Calculated properties

[DFT-HSE06] BN (P-6m2), 2D slab, 1-layer: ionization potential = 6.66 eV
[DFT-PBEsol] TaNbC2 (11-20) (P-6m2), 4.5-Å-thick slab: density of states within about 0.2 eV of the Fermi level = 0.600 states/eV per atom
[PET-MAD-S 1.6 (machine-learned potential)] C15 ScAl2, neutral aluminum-on-scandium antisite (Al_Sc), 24-atom supercell, Sc-rich conditions: defect formation energy = 2.65 eV
[DFT (LDA)] KNa3Ga6 (I4mm): energy of formation = -0.12 eV per atom
[r2SCAN+D3(BJ)-ATM] Al3P2As (P3m1), Te substituting for As, 1 in 4 (remark: doubtful): net spin moment of the cell = 0.004 μB, largest spin moment on one atom = 0.000 μB
[DFT-r2SCAN] B2 AlRu (Pm-3m): bulk modulus = 221 GPa [observed: bulk modulus 208 GPa]
[EAM (force field)] Pt2AgCu3 (Amm2) (remark: without LO-TO splitting): top optical phonon = 232 cm⁻¹
[PBE+D3(BJ)] Hg3SeTe2 (P3m1), neutral mercury-on-tellurium antisite (Hg_Te) (site 2 of 2), 24-atom supercell, elemental reference states: defect formation energy = 2.38 eV
[DFT-r2SCAN] Fe2As (001) (P4/nmm), 17.3-Å-thick slab (remark: doubtful): work function = 4.14 eV
[DFT-PBE] Zr2HO3 (Pn-3m) (remark: doubtful: the cell and its end members may not have kept one structure): energy of mixing from ZrH2 and ZrO2 in the Fm-3m structure = 186.9 meV/atom
[DFT-PBE] PbBi (110) (P4/mmm), 7.3-Å-thick slab: theoretical band gap = 0.00 eV
[SevenNet-l3i5 (machine-learned potential)] perovskite-type LaRh3B, phosphorus incorporated on the boron sublattice (P_B), 1-in-8 replacement: substitution energy = -0.82 eV
[DFT-HSE06] Pb3S2Se (Immm), neutral vacant sulfur site (Va_S), 30-atom simulation cell: theoretical widest gap near the Fermi level = 0.638 eV, theoretical gap between filled and empty levels = 0.638 eV
[DFT-PBEsol] zinc-blende ZnS (F-43m), (110) surface, 15.1 Å film: surface energy = 0.53 J/m²
[RPBE] In3PAsSb (Imm2) (remark: doubtful: it includes the strain energy of another functional's geometry): energy of formation = -0.17 eV per atom
[PBEsol+D3(BJ)] Al2PAs (R3m), neutral phosphorus-on-arsenic antisite (P_As), 64-atom supercell, elemental reference states: defect formation energy = -0.31 eV
[r2SCAN+D3(BJ)] Sc2GaAlO6 (R3), neutral Sc vacancy (site 1 of 2), 40-atom cell: theoretical widest gap near the Fermi level = 4.144 eV, theoretical gap between filled and empty levels = 0.295 eV
[PET-OMat-S (machine-learned potential)] LiFeP (P4/nmm), neutral vacant phosphorus site (Va_P), 24-atom supercell, elemental reference states: defect formation energy = 3.95 eV
[MACE-MPA-0 (machine-learned potential)] CdAl2SO3 (R-3m): volume = 12.5 Å³ per atom
[DFT-PBE] Cd2HgZnTe4 (C2): theoretical band gap = 0.28 eV
[DFT-PBE] InGa2Al3N6 (P3m1), neutral Al-on-In antisite, 48-atom cell: mean outward shift of the defect site's first shell of neighbours = -0.195 Å, largest shift of a host atom = 0.246 Å
[DFT-PBEsol] InAl3O6 (R3), neutral vacant aluminum site (Va_Al) (site 2 of 3), 40-atom simulation cell: net spin moment of the cell = 3 μB, largest spin moment on one atom = 0.231 μB
[DFT-r2SCAN] HfZrO4 (I4_1/a), neutral vacant zirconium site (Va_Zr), 24-atom simulation cell: theoretical widest gap near the Fermi level = 3.195 eV, theoretical gap between filled and empty levels = 0.749 eV
[DFT-r2SCAN] GeSi2N4 (Pm), neutral vacant nitrogen site (Va_N) (site 2 of 8), 28-atom simulation cell: mean outward shift of the defect site's first shell of neighbours = -0.091 Å, largest shift of a host atom = 0.406 Å